Simulation summary

compound  symmetry  case  functional  remark  substitution energy [eV]
ZrSiO4  I41/amd  Cd substituting for Zr, 1 in 6  BEEF-vdW  doubtful: it includes the strain energy of another functional's geometry  11.49
orthorhombic TiLaO$_3$  -  phosphorus incorporated on the oxygen sublattice (4-fold site), 1 of 24 replaced  SevenNet-l3i5 (machine-learned potential)  -  4.52
AgSbGa$_2$S$_5$  -  tin incorporated on the antimony sublattice in a sheet, 1 of 4 replaced  PBEsol  -  -0.63
Rh$_6$CaAs$_4$  P-6m2, #187  germanium incorporated on the arsenic sublattice (9-fold site), 1 of 12 replaced  MS0  doubtful: it includes the strain energy of another functional's geometry  -0.40
CsCl-type RuTi  -  indium incorporated on the titanium sublattice, 1 of 16 replaced  HSE06  doubtful: it includes the strain energy of another functional's geometry  1.26
D022 Pd$_3$Nb  -  strontium incorporated on the niobium sublattice, 1 of 9 replaced  mBEEF  doubtful: it includes the strain energy of another functional's geometry  1.04
RuRh2Al3  P4/mmm  In substituting for Al (8-fold site), 1 in 12  PET-OMat-S (machine-learned potential)  -  1.92
Ga$_2$Se$_2$Te  I4$_1$md, #109  mercury incorporated on the gallium sublattice, 1 of 16 replaced  SevenNet-0 (machine-learned potential)  -  1.05
In$_6$PAs$_2$Sb$_3$  P3m1, #156  germanium incorporated on the arsenic sublattice (site 2 of 2), 1 of 6 replaced  PET-MAD-S 1.6 (machine-learned potential)  -  1.14
In3GaP2As2  R3m  Sn substituting for P (site 1 of 4), 1 in 12  PBEsol  doubtful: it relaxed to a cell whose proportions differ from the given one's by over 8%  1.56
Pt$_3$NaO$_4$  Pm-3n, #223  tin incorporated on the platinum sublattice, 1 of 12 replaced  r2SCAN  -  -1.88
Ni$_4$ScMg  F-43m, #216  cobalt incorporated on the nickel sublattice, 1 of 16 replaced  r²SCAN+rVV10  doubtful: it includes the strain energy of another functional's geometry  0.47